[DD-PBE0 on r²SCAN geometries] an extra Zn atom in amorphous Ga2O3, charge +2, mean over cells (remark: not checked against measurements; a learned potential made the glass): barrier to migrate 10 Å from its lowest site = 2.84 eV
[r²SCAN+rVV10] polar orthorhombic (Pca21) HfO2 with Ba on 3.12% of the cation sites and Ta on 6.25% of the cation sites, fully relaxed at zero stress, one Hf29Ta2BaO64 special quasirandom structure, uniform switching path that exchanges the polar and spacer layers: mean travel of the anions relative to the cations = 0.577 Å, effective charge of an anion over its travel = -1.95 e
[HSE06 on r²SCAN geometries] amorphous indium gallium zinc oxide with an atomic ratio of In:Ga:Zn = 3:1:1, In atom (bonded to 6 O; to 5 O without the defect; 2.80 Å from the defect) at interstitial H (charge -1; as a hydroxyl; nearest metals Ga at 2.5 Å, In at 2.6 Å, In at 2.7 Å, Zn at 2.8 Å and In at 2.8 Å) (remark: such values missed their lab check, which had only other elements; a learned potential made the glass; it may ionize in a larger cell; metals trap two of the electrons, and in HSE06 such forms are almost never as stable as charge +1; the sign means little, as η is near 1): quadrupole coupling C_Q of ¹¹⁵In = -225 MHz
[TASK] Ge dangling bond (backed by two Si and one Ge) with added OH near the interface of SiO2 on relaxed Si0.75Ge0.25(001), distance from interface 1 into the Si0.75Ge0.25: 0.9 Å (remark: one site in one model; shallow levels aren't counted; a lower structure may be missing): stable charge across the gap of Si0.75Ge0.25 = 0.00 e
[DD-r²SCAN] bixbyite In2O3 (space group Ia-3), C substitutional on O (CO), M_tot = 1 μ_B at q = +3, M_tot = 0 μ_B at q = +2 (remark: it has rearranged away from the named sites; a lower state was found; one charge is never the lowest (negative U)): transition level above valence band (+3/+2) = 2.05 eV, transition level below conduction band (+3/+2) = 1.47 eV
[B3LYP-D4/C-PCM with no outer waters] [Ir(C3H4N2)(H2O)5]3+ (solvent: water), octahedral, singlet, ligand bound by 1 ring N, protonated at ring N; ligand, in any protonation state: pyrazole: bond length from Ir to the ligand's ring N = 2.015 Å, shortest bond length from Ir to water = 2.061 Å, longest bond length from Ir to water = 2.096 Å
[r2SCAN] Ti-site Ge in amorphous Ti42Si8N50, site-averaged (remark: not checked against measurements; a learned potential made the glass; some hops don't start from their lowest state; sites were chosen for an easy hop of the host's atom): binding energy to a neighbouring Ti vacancy (positive if they attract) = 0.34 eV
[DD-PBE0 on HSE06 geometries] zinc-blende Si0.5Ge0.5, Cr substitutional on Si (CrSi), an ordered alloy, charge 0, spin 1, about Td symmetry, nucleus: Cr with 4 Ge at 2.48 Å, part of the defect and with the most spin (remark: may be spin-contaminated): net spin on the atom (in its Voronoi cell) = 3.183 electrons
[HSE06] V_O–N complex near the SiO2/polar Al0.25Ga0.75N interface, interface 1, a-SiO2 on the metal face of Al0.25Ga0.75N(0001), 1.0 Å into the SiO2 (remark: one site in one model; not checked against measurements): binding energy (positive if bound) relative to a free N atom (charge +1 before and after) = 4.94 eV, binding energy (positive if bound) relative to a free N atom (charge 0 before and after) = 5.12 eV, binding energy (positive if bound) relative to a free N atom (Fermi level at the CBM of Al0.25Ga0.75N) = 6.21 eV
[PBEsol on r²SCAN geometries] V2N (space group P-31m), Ga diffusion via vacancies, on the V sublattice, in a pair with one V vacancy (remark: the same calculation in r2SCAN missed its lab check): activation energy of diffusion at a fixed vacancy concentration = 2.49 eV
[RPBE ΔSCF on r²SCAN+rVV10 geometries] Mo(110)-(2×1) with 0.5 ML of O in threefold hollow sites, C atom (in C13H17HfO; bonded to 3 C and Hf; one of 2 alike) of reacted Hf(MeCp)2Me(OMe) (split into C13H17HfO (on Mo and O) and CH3 (on Mo)), at a coverage of 0.55/nm² (remark: its lab check passed, but had no case like this; other products may be lower): core-level C 1s binding energy (from the Fermi level, calibrated to one measured line) = 284.93 eV
[LAK on r²SCAN geometries] amorphous In-Zn oxide (In:Zn = 1:5), O atom (bonded to 4 Zn; 3.07 Å from the defect) at an O vacancy holding one H (charge +1; as H on metal; the missing O was bonded to 1 In and 3 Zn; nearest metals In at 2.0 Å, Zn at 2.1 Å, Zn at 2.3 Å, Zn at 3.1 Å and Zn at 3.2 Å) (remark: such values missed their lab check; a learned potential made the glass): quadrupole coupling C_Q of ¹⁷O = 1.86 MHz
[HSE06 (relaxed in HSE06)] hydrogen interstitial defect in amorphous In-Ga-Zn oxide of metal composition In:Ga:Zn = 2:1:1 (remark: a learned potential made the glass; the activation energy is too high, to judge by measurements): standard deviation over samples of the long-range migration barrier from the deepest site (charge +1) = 0.18 eV
[r²SCAN on HSE06 geometries] h-BN (space group P6_3/mmc), O substitutional on N adjacent to a Si substitutional on B (ON–SiB), at the measured lattice, charge +1, spin 1/2, about Cs symmetry, nucleus: B with 2 N at 1.40 to 1.43 Å and 1 O at 1.47 Å, 2.68 Å from the atom with the most spin, mean of 2 alike: quadrupole coupling eQVzz/h of ¹¹B = -3.45 MHz, net spin on the atom (in its Voronoi cell) = 0.005 electrons
[binary-encounter-Bethe (BEB) theory on G0W0 levels//ωB97X-D3(BJ)] gaseous IrF2(NH2), name: amidodifluoroiridium (remark: not checked against measurements): total electron-impact ionization cross section at 70 eV = 11.4 Å², total electron-impact ionization cross section at 100 eV = 11.5 Å², total electron-impact ionization cross section at 200 eV = 9.81 Å², total electron-impact ionization cross section at 500 eV = 6.14 Å², total electron-impact ionization cross section at 1000 eV = 3.82 Å²
[PBEsol on r²SCAN geometries] V2AlC (space group P6_3/mmc), Re diffusion via vacancies, substitutional on the Al site, paired with V_Al (remark: not checked against measurements; activation energies built on it missed their lab check): migration barrier (within the (001) plane) = 1.39 eV, top of the highest hop in which the guest moves (above the lowest guest-vacancy pair) = 1.39 eV
[HSE06 on r²SCAN geometries] ordered In0.5Ga0.5As, In PKA, CuAu-ordered zinc blende, PKA bonded to 4 As, 144-atom supercell, 0 K, recoil along [-0.52 -0.3 1], 24° from the nearest bond direction, impact parameter 1.1 Å to the As atom 2.4 Å ahead, single trajectory at E_PKA = 17.2 eV (remark: not checked against measurements): energy stored in the relaxed damage = 5.27 eV
[r²SCAN+rVV10//rev-vdW-DF2] surface step cod* → cyclo[CCH2CH2CHCHCH2CH2CH]* + H* on Ir(100), cod: 1,5-cyclooctadiene (remark: the same calculation in rev-vdW-DF2 missed its lab check): activation barrier from the adsorbed reactant = 0.51 eV, energy of the transition state relative to the gas-phase reactant = -2.78 eV
[r2SCAN] V_N–F complex near the Si3N4/polar GaN interface, 1.4 Å deep in GaN, interface 1, Ga-face (0001) GaN/Si3N4 (remark: one site in one model; shallow levels aren't counted): stable charge with the Fermi level at the VBM of GaN = 2 e, stable charge with the Fermi level at the CBM of GaN = 0.00 e
[r²SCAN-D4//ωB97X-D3(BJ)] gas-phase dissociative electron attachment e⁻ + Ti(MeCp)H3 → Ti(MeCp)H2 + H⁻ (remark: not checked against measurements): thermochemical threshold energy at 0 K = 1.84 eV
[HSE06 on r²SCAN geometries] amorphous In-Zn oxide (In:Zn = 1:2), O atom (bonded to 4 Zn; 2.68 Å from the defect) at an O vacancy holding one H (charge +1; as H on metal; the missing O was bonded to 1 In and 3 Zn; nearest metals Zn at 1.7 Å, In at 1.9 Å, Zn at 2.2 Å, Zn at 2.7 Å and In at 3.3 Å) (remark: such values missed their lab check; a learned potential made the glass): quadrupole coupling C_Q of ¹⁷O = 1.91 MHz
[r²SCAN with half a core hole] amorphous Ga-Zn mixed oxide with a molar Ga-to-Zn ratio of 1:1, O atom (neighbours Ga at 1.82 Å (which has 4 O), Zn at 1.89 Å (3 O), Ga at 1.91 Å (4 O); 2.81 Å from the defect) at an O vacancy (charge 0; the missing O was bonded to 2 Ga and 1 Zn; nearest metals Zn at 1.4 Å, Ga at 1.7 Å, Ga at 3.0 Å, Ga at 3.1 Å and Ga at 3.4 Å) (remark: such values missed their lab check; a learned potential made the glass): shift of the onset of the O K-edge absorption (relative to the same atom without the defect) = -0.20 eV, shift of the centroid of the O K-edge absorption (relative to the same atom without the defect) = -0.03 eV
[HSE06 (relaxed in HSE06)] substitutional fluorine impurity (F_O) in an amorphous oxide of Ga and Zn in the atomic ratio 5:1, in place of an O atom that had three Ga nearest neighbors at 1.83, 1.86 and 1.93 Å (remark: a learned potential made the glass; not checked against measurements; one site in one model): Fermi level, counted upwards from the conduction band minimum, at which the ion takes two electrons and parts into a neutral O vacancy and a distant ion (charge +1) = -0.11 eV
[r²SCAN ΔSCF on r²SCAN+rVV10 geometries] fluorinated (101) surface of anatase TiO2 carrying 5.2 terminal (singly bonded) and 5.2 bridging F per nm², C atom (bonded to 3 H and C) of intact adsorbed acetic acid, at a coverage of 0.86/nm² (remark: not checked against measurements): core-level C 1s binding-energy shift (relative to C bonded to 3 H and C in gaseous AcOH) = 0.15 eV, initial-state part of the C 1s shift (relative to C bonded to 3 H and C in gaseous AcOH) = 1.42 eV, final-state (screening) part of the C 1s shift (relative to C bonded to 3 H and C in gaseous AcOH) = -1.27 eV
[B2GP-PLYP-D3(BJ)//ωB97X-D3(BJ)] gas-phase dissociative electron attachment e⁻ + Co(CO)2(NO)(NMe3) → Co(CO)(NO)(NMe3)⁻ + CO (remark: not checked against measurements): thermochemical threshold energy at 0 K = 1.03 eV
[RPBE on rescaled r²SCAN geometries] NiSi2 (space group Fm-3m), O interstitial (O_i), 1 bar O2 atmosphere, in the absence of compound formation (remark: not checked against measurements; beyond the dilute limit, so only a formal value): log10 of the solubility in O atoms per host atom (100 °C) = 4.4, log10 of the solubility in O atoms per host atom (400 °C) = 0.6, log10 of the solubility in O atoms per host atom (800 °C) = -1.1
[r2SCAN] interstitial K near the interface of HfO2/SiO2 on Si(001) (model 2), 3.2 Å into the amorphous SiO2 from interface 4, the lower (001) face of Si against SiO2, bonded to 5 O at charge +1, Fermi level at the VBM of Si, against bcc K (remark: one site in one model; not checked against measurements): formation energy (charge +1) = -2.79 eV
[r²SCAN-D4//ωB97X-D3(BJ)] the gas-phase ligand exchange MoH2Cl3 + AlH3 → MoH3Cl2 + AlH2Cl (remark: not checked against measurements): reaction enthalpy at 298 K = -60.8 kJ/mol
[r2SCAN] monoclinic HfO2, In substitutional on Hf adjacent to a S substitutional on O (InHf–SO), charge -1, on the O site with 3 Hf at 2.04 to 2.14 Å, atom: In with 5 O at 2.08 to 2.35 Å and 1 S at 2.32 Å, part of the defect: Bader charge of In (ground state) = 1.86 e
[HSE06] diamond cubic Si (space group Fd-3m), Au on Si's site next to N on Si's site, in its lowest form at each charge (remark: the spin is unsure): lowest principal value of the elastic dipole (positive if it expands the crystal) (charge 0) = -15.7 eV, middle principal value of the elastic dipole (positive if it expands the crystal) (charge 0) = -15.7 eV, highest principal value of the elastic dipole (positive if it expands the crystal) (charge 0) = -1.6 eV
[HSE06] monoclinic ZrO2 (space group P21/c), Cl on O's site next to interstitial F, charge +1, spin 1/2, on the O site with 3 Zr at a mean 2.09 Å, about C1 symmetry, nucleus: O with 3 Zr at 2.05 to 2.16 Å, 4.6 Å from the atom with the most spin (remark: this charge is never the stable one): principal ¹⁷O hyperfine value (smallest in size) = -0.42 MHz, principal ¹⁷O hyperfine value (middle in size) = -0.47 MHz, principal ¹⁷O hyperfine value (largest in size) = -19.0 MHz, core-polarization part of the isotropic ¹⁷O hyperfine coupling = 5.24 MHz
[rev-vdW-DF2] transition state of oxygen in-diffusion at the (0001) surface of ruthenium, most weakly held atom of an adsorbed O layer, 10.5 atoms per nm² (6 per cell), remainder left on the surface, between the shallow (≤ 2.15 Å) and deeper (2.15–4.3 Å) minima, both lowest-energy sites: largest displacement of a host atom (in the cell, from all its O atoms together) = 0.34 Å, strain energy of the host lattice (in the cell, from all its O atoms together) = 2.80 eV